DFT results

Within CCSD(T)//ωB97X-D3(BJ), the gas-phase dissociative electron attachment e⁻ + GeCl(OEt) → Ge(OEt) + Cl⁻ (remark: not checked against measurements) is found to have a thermodynamic threshold energy at 0 K of 0.75 eV.
SiMe3(NEt2) adsorbed on Mo(110), with half a layer of O in threefold hollows (2×1) (non-dissociative adsorption, θ = 0.89 nm⁻²) was studied in r2SCAN+rVV10, where its minimum H-Mo distance between adsorbate H and surface Mo equals 2.33 angstrom, its maximum adsorption-induced C–H bond length change equals 0.052 angstrom, its maximum adsorption-induced C–N bond length change equals -0.028 angstrom and its maximum adsorption-induced Si–N bond length change equals 0.022 angstrom.
The vacancy-mediated Si self-diffusion jump in rhombohedral CaSi2 in R-3m (Si(6c) → Si(6c) jump between equivalent sites, d = 2.38 Å, fractional displacement (-0.33, 0.33, 0.03), site with nearest neighbor Si at 2.38 Å) was studied in RPBE (remark: not checked against measurements), where its migration energy Em equals 0.27 eV.
Within HSE06, Zr on Hf's site in free-standing monolayer 1T-HfS2 is found to have a lowest-energy charge state for a mid-gap Fermi level of 0.00 e and a q of the only stable charge state of 0.00 e.